DFT results

Calculations on Si₄C₃Ge [P4̄3m] with DFT (PBE) yield an energy of formation of 0.23 eV per atom.